Computed values

ThPd2Ge2 in I4/mmm by MACE-MPA-0 (machine-learned potential) => volume 19.1 Å^3/atom
YSc₂GaC in P4/mmm, #123 by PET-OMAD-S (machine-learned potential) => volume 19.0 Å^3/atom
VNiSi in Pnma, #62 by PET-OMat-S (machine-learned potential) => volume 12.2 Å^3/atom
TiPt₂Cu in P4/mmm, #123 by r2SCAN+SOC => volume 14.5 Å^3/atom
LiCu2TaS4 in P-42m by WC => volume 22.8 Å^3/atom
Pt₂AuCu in R-3m, #166 by PBEsol => volume 14.7 Å^3/atom
SrCdH₄F₈ in F222, #22 by SevenNet-l3i5 (machine-learned potential) => volume 11.9 Å^3/atom
HfZrTiSe₆ in Cm, #8 by rev-vdW-DF2 => volume 23.9 Å^3/atom
NbW₃Co₂Ni₂Ge₄ in Pm, #6 by HSE06 => volume 13.4 Å^3/atom
Sc₅RuAu₄ in P4/mmm, #123 by PBEsol => volume 18.3 Å^3/atom
Mg₂Pt₅P₂ in P4/mmm, #123 by MS-B86bl => volume 15.3 Å^3/atom
CaPd₂Sn in P6₃/mmc, #194 by SevenNet-0 (machine-learned potential) => volume 21.1 Å^3/atom